Simulation summary

* L10 NiFe [P4/mmm, #123], Nb_Ni, site fraction 1/16: DFT (r2SCAN) lattice constant a 2.518 Å, lattice constant c 3.593 Å, mean distance from the doped site to its 12 nearest neighbours 2.610 Å, change in volume per atom 2.065 %
* CuSnSb2 [I-42d, #122]: DFT (PBEsol) lattice constant a 6.145 Å, lattice constant c 12.28 Å
* WSe2, two-dimensional (2D) nanosheet: DFT (r2SCAN) lattice constant a 3.314 Å, height between the outermost atoms 3.323 Å
* La3Rh4Ga2 [C2/m, #12]: DFT (r2SCAN) lattice constant a 10.44 Å, lattice constant b 4.236 Å, lattice constant c 8.663 Å
* Ir2ZnAl [P4/mmm, #123], Mn_Ir, site fraction 1/16: DFT (PBEsol) lattice constant a 2.984 Å, lattice constant c 5.997 Å, mean distance from the doped site to its 8 nearest neighbours 2.626 Å, change in volume per atom 0.080 %
* chalcopyrite MgSiP2 [I-42d], Bi substituting for Mg, 1 in 16: DFT (r2SCAN) lattice constant a 5.778 Å, lattice constant c 10.08 Å, mean distance from the doped site to its 4 nearest neighbours 2.771 Å, change in volume per atom 0.788 %
* CoPt [P4/nmm, #129]: DFT (r2SCAN) lattice constant a 2.730 Å, lattice constant c 7.085 Å, density 15.97 g/cm³, mean distance to the nearest neighbour 2.515 Å, shortest distance between two atoms 2.406 Å; vs measured: CoPt (P4/mmm): density = 15.5 g/cm³
* Ca3GaO [Pm-3m, #221], Ge_Ga, site fraction 1/8: DFT (r2SCAN) lattice constant a 4.764 Å, mean distance from the doped site to its 12 nearest neighbours 3.338 Å, change in volume per atom -0.658 %
* In5Al3P8 [Cm]: DFT (r2SCAN) lattice constant a 27.56 Å, lattice constant b 4.045 Å, lattice constant c 7.019 Å
* delafossite CuAlO2 [R-3m, #166], Ti_Al, site fraction 1/16: DFT (r2SCAN) lattice constant a 2.861 Å, lattice constant c 16.95 Å, change in volume per atom 1.192 %
* MgAg2SiSSe3 [Cm, #8]: DFT (r2SCAN) lattice constant a 7.999 Å, lattice constant b 8.097 Å, lattice constant c 7.182 Å
* In4AlSb5 [I-4], Cd substituting for Al, 1 in 4: DFT (r2SCAN) lattice constant a 10.26 Å, lattice constant c 6.484 Å, mean distance from the doped site to its 4 nearest neighbours 2.791 Å, change in volume per atom 0.700 %
* In5GaP4Sb2 [Pm, #6]: DFT (r2SCAN) lattice constant a 7.426 Å, lattice constant b 4.275 Å, lattice constant c 10.48 Å
* ordered CdS0.6Se0.4 [C2, #5], In_Cd (site 1 of 3), site fraction 1/15: DFT (r2SCAN) lattice constant a 13.42 Å, lattice constant b 6.003 Å, lattice constant c 9.485 Å, mean distance from the doped site to its 4 nearest neighbours 2.596 Å, change in volume per atom 1.218 %
* Ni3AuC [Pm-3m]: DFT (PBEsol) lattice constant a 3.789 Å
* Zr4SiC2 [Cmcm, #63]: DFT (r2SCAN) lattice constant a 3.444 Å, lattice constant b 11.24 Å, lattice constant c 11.71 Å
* Sc10Ge3As3 [P-62m, #189]: DFT (r2SCAN) lattice constant a 7.935 Å, lattice constant c 5.814 Å
* Hf4RhZn [P4/mmm], Ti substituting for Hf (13-fold site), 1 in 16: DFT (r2SCAN) lattice constant a 3.239 Å, lattice constant c 10.79 Å, mean distance from the doped site to its 13 nearest neighbours 3.028 Å, change in volume per atom -1.042 %
* Pt2NiCu5 [R3m, #160]: DFT (r2SCAN) lattice constant a 2.653 Å, lattice constant c 49.74 Å, density 12.60 g/cm³, mean distance to the nearest neighbour 2.530 Å, shortest distance between two atoms 2.482 Å
* Ir2AuZn4 [Cmmm, #65]: DFT (r2SCAN) lattice constant a 5.903 Å, lattice constant b 8.577 Å, lattice constant c 4.241 Å
* LaRuGe [P4/nmm, #129]: DFT (r2SCAN) lattice constant a 4.339 Å, lattice constant c 7.076 Å
* Cs3HSe2O8 phase III, Rb_Cs (9-fold site), site fraction 1/6: hybrid DFT (HSE06) lattice constant a 11.37 Å, lattice constant b 6.314 Å, lattice constant c 8.824 Å, mean distance from the doped site to its 9 nearest neighbours 3.234 Å, change in volume per atom -1.673 %
* KTlTe2 [I4/mcm], Sn substituting for Tl, 1 in 8: DFT (r2SCAN) lattice constant a 8.728 Å, lattice constant c 7.470 Å, mean distance from the doped site to its 4 nearest neighbours 2.810 Å, change in volume per atom -0.671 %
* Zn2Ga3Al6 [R-3m, #166]: DFT (r2SCAN) lattice constant a 2.839 Å, lattice constant c 75.64 Å